Calculated properties

Compound  Case  Method  Remark  Result
bond-breaking step that turns adsorbed AlHCl₂ into adsorbed AlHCl plus chlorine adatom on Al/Ni-terminated NiAl(110)  -  RPBE//rev-vdW-DF2  this method puts whole depositions too far uphill  energy of reaction with all species adsorbed separately 0.52 eV
the reaction CHCCCH* → CHCCC* + H* on Ru(10-15)  -  r²SCAN+rVV10//rev-vdW-DF2  not checked against measurements  energy of reaction with all species adsorbed separately -0.12 eV
reaction SiClOC(CH3)(CHC(CH3)(O))* → acac* + SiCl* on Sc/Si-terminated ScSi(010) (axes c < a < b)  acac: acetylacetonate  rev-vdW-DF2  not checked against measurements; the program warned about an electronic state; a bond is so stretched that an adsorbate may be little more than its pieces  energy of reaction with all species adsorbed separately -0.53 eV
Si(100)-(2×1):Cl with one Cl on each dimer atom  etch step (*Si)2(*SiCl)Si• + F2(g) → (*Si)2(*SiCl)SiF + F(g) (the dangling bond taking F from F2), 1.18 nm² slab cell  HSE06-D3(BJ)//r²SCAN+rVV10 with a ωB97M-V cluster correction  not checked against measurements; other bonds change too  ΔE (separated reactants → separated products) -4.27 eV